First-principles data

Crystal, System, Functional, Remark, Result
chd adsorbed on Rh(111) precovered with 1.9 (EtCp) per nm², "1.57 nm² cell, chd: 1,3-cyclohexadiene", optB88-vdW//rev-vdW-DF2, the same calculation in rev-vdW-DF2 missed its lab check on clean surfaces; the clean surface's cell may differ in width, coverage-induced change in adsorption energy from the clean surface (positive if weaker) 0.28 eV
amorphous Si3N4 with 4.3 NH2 and 4.3 NH per nm², "etch step (*N)3Si(OH) + H2O(g) + H2O(g) → (*N)2Si(OH)2 + *NH + H2O(g) (H2O breaking the Si-N back bond, with a second H2O as the proton's relay), at the Si that starts bonded to O at 1.65, N at 1.74, N at 1.75 and N at 1.77 Å, whose 1.75 Å bond breaks, 1.16 nm² cell", r2SCAN+rVV10, "not checked against measurements; one patch of a glass that a learned potential made; one site of one small amorphous model; the surface is metastable, as it has a lower form", co-adsorption energy of the two reactant molecules (negative if bound) -1.30 eV; net energy change from separated reactants to separated products at the best site located -0.81 eV
amorphous indium zinc oxide with an atomic In:Zn ratio of 2:1, "O atom (of a hydroxyl; neighbours In at 2.19 Å (which has 6 O), In at 2.23 Å (5 O), In at 2.23 Å (5 O); H at 0.986 Å; 0.99 Å from the defect) at interstitial H (charge +1; as a hydroxyl; nearest metals Zn at 2.3 Å, In at 2.6 Å, In at 2.7 Å, In at 2.7 Å and In at 2.8 Å)", HSE06 on r2SCAN geometries, such values missed their lab check; a learned potential made the glass; the structure isn't a minimum in HSE06, C_Q (e²qQ/h) of ¹⁷O -5.17 MHz; EFG asymmetry parameter η 0.62
reaction TiBr* + H* → Ti* + HBr* on Si/Ti-terminated C54-TiSi2(131) (axes a < b < c), -, optB88-vdW//rev-vdW-DF2, "the same calculation in rev-vdW-DF2 missed its lab check; no saddle, and the path may rise further; the top lies below the separated reactants or products", "barrier along the proposed path, relative to the separately adsorbed reactants 2.06 eV"
bare AlN(10-10) surface, "reaction GeH4(g) → GeH3* + H* (dissociative adsorption; GeH3 goes to the N atom and H to the Al atom) at two bonded surface atoms (bare Al and bare N), periodic surface cell, 1.23 nm²", HSE06-D3(BJ)//r2SCAN+rVV10, r2SCAN+rVV10 missed its lab check on barriers, "E_a (relative to the adsorbed state) 0.24 eV; apparent barrier referenced to separated reactants -0.44 eV; E_a,rev 1.81 eV"
CH3CHCH2* on Al/Ru-terminated RuAl(110), -, optB88-vdW//rev-vdW-DF2, the same calculation in rev-vdW-DF2 missed its lab check on binding energies, "adsorption Gibbs free energy ΔG_ads(T, p) at T = 200 °C and p = 10 Pa, harmonic approximation 0.01 eV; adsorption Gibbs free energy ΔG_ads(T, p) at T = 300 °C and p = 10 Pa, harmonic approximation 0.28 eV; adsorption Gibbs free energy ΔG_ads(T, p) at T = 400 °C and p = 10 Pa, harmonic approximation 0.54 eV"
Q³ α-cristobalite SiO2(101) surface (4.9 SiOH nm⁻²), "band of the symmetric Si-O stretch of O bonded to C and Si (mixed with the skeletal bend at Si bonded to C and three O; one mode per cell) at the reacting site after the step O-H* + Si(nPr)(OMe)3 → O-Si(nPr)(OMe)2* + MeOH, supercell cross-section 1.6 nm²", rev-vdW-DF2, not checked against measurements; the product may have lower forms, "integrated IR absorption intensity per cell, polarised along the surface normal 20 km/mol"
amorphous gallium zinc oxide with an atomic Ga:Zn ratio of 1:5, "Ga atom (bonded to 4 O; 2.61 Å from the defect) at an O vacancy (charge +2; the missing O was bonded to 1 Ga and 3 Zn; nearest metals Zn at 2.0 Å, Zn at 2.4 Å, Zn at 2.6 Å, Ga at 2.6 Å and Zn at 3.0 Å)", DFT (r2SCAN), "not checked against measurements; a learned potential made the glass; without the cell's charged background, about 0.2 eV higher per unit of positive charge; with the core hole its sign may differ", "ΔE_B(Ga 1s, initial state) with respect to the pristine-film Ga average -0.16 eV; initial-state Ga 1s core-level binding energy shift relative to the same atom in the defect-free structure -0.12 eV"
heavily Zn-doped InAlP2 (P-4m2) with 3.12% substitution on the Al sublattice (3.4×10²⁰ cm⁻³), "ordered alloy phase, periodic dopants in the neutral charge state, undoped r2SCAN lattice vectors, spin-orbit effects omitted", TASK on r2SCAN geometries, not checked against measurements, "band velocity at the Fermi surface normalized to the undoped band's (corrected for the dopant array's band folding) 0.99; band-unfolding weight on the Fermi surface 84 %; projection of the band onto Zn atoms at the Fermi surface 2.1 %; band weight on replaced host atom (undoped, at FS) 0.2 %"
the aqueous oxidation of the Si-Sb bond of SiF3-SbH2 (a cluster model of antimony-doped silicon) by HO2⁻, "3 further explicit waters, etchant at 1 mol/L, multistep oxidation", ωB97M-V/SMD//B3LYP-D4, this method missed its lab check; the change with temperature is unreliable, "overall free-energy barrier ΔG‡ (80 °C, largest climb from the reactants or any earlier minimum) 27.3 kJ/mol; log10 of the pseudo-first-order Eyring rate constant per bond in s⁻¹ at 80 °C and 1 mol/L etchant 8.8"
pristine hexagonal La2O3(0001), "F atom (bonded to 2 La of the surface) of reacted F2 (split into 2 × F (on La)), surface coverage 0.83 nm⁻²", r2SCAN on r2SCAN+rVV10 geometries, other products may be lower, atoms-in-molecules (AIM) charge on F in the ground state -0.80 e
GaN, "(H_i + O_N) complex, N↑ − N↓ equivalent to 1 μB at q = +1 and 0 μB at q = 0, higher-lying local minimum at q = 0", HISS, one charge is never the lowest (negative U); the pair isn't bound at some charges, generalised configuration coordinate offset ΔQ between the +1 and 0 charge states 2.57 amu^½ Å; maximum atomic displacement between charge states +1 and 0 0.54 Å
quartz-type GeO2, "(Hf_Ge + F_O) complex, lowest-energy structure taken separately for each charge", hybrid DFT (HSE06), not checked against measurements, "relaxation volume of the defect with charge +1, electron chemical potential at the VBM 13.0 Å3; relaxation volume in charge state +1 with the Fermi level at the conduction band minimum 21.9 Å3; sensitivity of the defect formation energy to biaxial tensile strain in the (001) plane, charge state +1, electron chemical potential at the VBM -31 meV/%; rate of change of the formation energy with uniaxial-stress tensile strain along [100], q = +1, Fermi energy at the valence band edge, lowest value over orientations -36 meV/%; max ∂E_form/∂ε for [100] uniaxial stress, tension positive, maximum taken over orientations, charge state q = +1, ε_F = VBM 36 meV/%"
atom of nickel replacing scandium at the coincidence interface joining the (111) face of Al3Sc to the (0001) face of titanium, "A = 0.87 nm² per solute, coincidence lattice of 1:4 surface meshes, azimuthal rotation 0°, Ti strained by -1.6% and -1.6%", RPBE, "the same calculation in r2SCAN missed its lab check; an idealized interface, with no sites tried inside the Ti; the conductor would break within itself first", "ΔW_sep per solute atom (Rice-Wang), solute on the Ti fracture surface, negative for embrittlement 1.47 eV"
amorphous In-Zn oxide (In:Zn = 1:5), "O atom (bonded to 4 Zn; 2.74 Å from the defect) at interstitial H (charge -1; as H on metal; nearest metals Zn at 1.6 Å, Zn at 1.9 Å, Zn at 2.1 Å, Zn at 3.0 Å and Zn at 3.1 Å)", DFT (r2SCAN), "not checked against measurements; a learned potential made the glass; usually not the lowest form at this charge; without the cell's charged background, about 0.2 eV higher per unit of positive charge; with the core hole its sign may differ", "ΔE_B(O 1s, initial state) with respect to the pristine-film O average -0.28 eV; initial-state O 1s core-level binding energy shift relative to the same atom in the defect-free structure 0.24 eV"
gas-phase dissociative electron attachment e⁻ + SnF(hmds) → SnF + hmds⁻, hmds: bis(trimethylsilyl)amido, B2GP-PLYP-D3(BJ)//ωB97X-D3(BJ), not checked against measurements, 0 K thermochemical threshold energy 1.14 eV